Calculated properties

Within HSE06, tetragonal CsRbAg2Br4 (P4/mmm, tetragonal) is found to have a calculated smallest direct band-gap energy E_g,dir of 2.55 eV and a bandgap calculated with spin–orbit coupling (SOC) of 1.31 eV.
hexagonal SrRuO3 (P63/mmc, hexagonal) was studied in HSE06, where its calculated smallest direct band-gap energy E_g,dir equals 1.09 eV.